DFT results

At the r2SCAN meta-GGA level, SrAg₂Ga₂ in #139 shows a D(EF) of 0.43 per eV per atom.
According to r2SCAN shifted to the HSE06 gap, BaBe₂(AsO₄)₂ in #164 has an ordinary index no at 589 nm (E ⊥ c) of 1.65 and a refractive index nc at 589 nm of 1.67.